compound & symmetry & case & observed & functional & result \\
\hline
Cs₂SeF₂Cl₄ & I4/mmm, no. 139 & uniaxially strained by +0.75% along [110] & - & HSE06 & lowest q = 0 optical phonon frequency ν_opt (minus sign if imaginary) -28.92 1/cm \\
NbFeNiSi₂ & I4̄m2, no. 119 & - & - & r2SCAN & lowest q = 0 optical phonon frequency ν_opt (minus sign if imaginary) 145.7 1/cm \\
D022 VNi₃ & - & +1.6% [001] uniaxial strain, lateral dimensions fixed & - & PBEsol & lowest q = 0 optical phonon frequency ν_opt (minus sign if imaginary) 204.9 1/cm \\
CaScZn₄ & Pmmm, no. 47 & under biaxial strain of +1% in the (001) plane & - & PBEsol & lowest q = 0 optical phonon frequency ν_opt (minus sign if imaginary) 87.95 1/cm \\
Cs₂OsO₂F₄ & C2/m, no. 12 & uniaxially strained by +1.2% along [001] & - & r2SCAN & lowest q = 0 optical phonon frequency ν_opt (minus sign if imaginary) 55.79 1/cm; average electronic part of the relative permittivity 2.600; directionally averaged long-wavelength refractive index 1.612 \\
LaAu₃B & Pm3̄m, no. 221 & - & - & PET-OMAD-S (machine-learned potential) & lowest q = 0 optical phonon frequency ν_opt (minus sign if imaginary) -76.92 1/cm \\
Rh3PtGa2 & P-3m1 & on the lattice of Rh3NiGa2 & - & HSE06 & lowest q = 0 optical phonon frequency ν_opt (minus sign if imaginary) 115.2 1/cm \\
27R-SiC & R3m & +1% uniaxial strain along [0001] & unstrained SiC (3C, F-43m): electronic permittivity 6.52 (index squared extrapolated to zero photon energy, refractive index extrapolation); unstrained SiC (phase not stated): size of the birefringence 0.043 (visible); unstrained SiC (α, P63mc): refractive index 2.55 & PBEsol & lowest q = 0 optical phonon frequency ν_opt (minus sign if imaginary) 97.92 1/cm; average electronic part of the relative permittivity 7.218; directionally averaged long-wavelength refractive index 2.687; optical birefringence (extraordinary minus ordinary) 0.069 \\
TiHfO₄ & I4₁/a, no. 88 & with the lattice vectors of TiGeO₄ & - & HSE06 & lowest q = 0 optical phonon frequency ν_opt (minus sign if imaginary) 59.32 1/cm \\
HfMoPtS₆ & P3m1, no. 156 & - & - & r2SCAN+rVV10 & lowest q = 0 optical phonon frequency ν_opt (minus sign if imaginary) 23.78 1/cm \\
V2CN & P-6m2 & - & - & PBEsol & lowest q = 0 optical phonon frequency ν_opt (minus sign if imaginary) 300.9 1/cm \\
LiLuNiSn & F-43m & - & - & SG4 & lowest q = 0 optical phonon frequency ν_opt (minus sign if imaginary) 149.9 1/cm \\
CaYPt2 & P4/mmm & +0.75% uniaxial strain along [001] & - & HSE06 & lowest q = 0 optical phonon frequency ν_opt (minus sign if imaginary) 69.59 1/cm \\
ScPt₂Ag & I4/mmm, no. 139 & - & - & PBEsol & lowest q = 0 optical phonon frequency ν_opt (minus sign if imaginary) 113.5 1/cm; ab-plane electron-phonon resistivity at room temperature 9.250 μΩ-cm; phonon-limited resistivity along the c axis at room temperature 6.825 μΩ-cm; EPC constant λ 0.164; mean free path of electrons at room temperature 17.99 nm \\
MgZn₄Se₃Te₂ & R3m, no. 160 & - & - & HSE06 & lowest q = 0 optical phonon frequency ν_opt (minus sign if imaginary) 28.89 1/cm \\
LiPtGa & P6₃/mmc, no. 194 & with the lattice vectors of ZrPtGa & - & HSE06 & lowest q = 0 optical phonon frequency ν_opt (minus sign if imaginary) -81.23 1/cm \\
beta-lead dioxide & - & +1.5% [100] uniaxial strain, lateral dimensions fixed & - & PBEsol & lowest q = 0 optical phonon frequency ν_opt (minus sign if imaginary) 34.64 1/cm \\
Sr3CaH8 & I4/mmm & - & - & HSE12s & lowest q = 0 optical phonon frequency ν_opt (minus sign if imaginary) 118.9 1/cm \\
Cd₄SSe₂Te & P4̄m2, no. 115 & at a pressure of 4 GPa & - & PET-OMAD-S (machine-learned potential) & lowest q = 0 optical phonon frequency ν_opt (minus sign if imaginary) 20.29 1/cm \\
KS & P63/mmc & - & - & optPBE-vdW & lowest q = 0 optical phonon frequency ν_opt (minus sign if imaginary) 62.34 1/cm \\
RuZn6 & Fm-3m & - & - & PET-MAD-S 1.6 (machine-learned potential) & lowest q = 0 optical phonon frequency ν_opt (minus sign if imaginary) 84.58 1/cm \\
ZnHgSeTe & P3m1 & -3% biaxial strain in the (001) plane & - & r2SCAN & lowest q = 0 optical phonon frequency ν_opt (minus sign if imaginary) 18.99 1/cm \\
Au₂ZnSiS₄ & Pmn2₁, no. 31 & under biaxial strain of -1.2% in the (001) plane & - & PBEsol & lowest q = 0 optical phonon frequency ν_opt (minus sign if imaginary) -32.32 1/cm \\
InAlTe₂ & C2/m, no. 12 & - & - & r2SCAN & lowest q = 0 optical phonon frequency ν_opt (minus sign if imaginary) -27.01 1/cm \\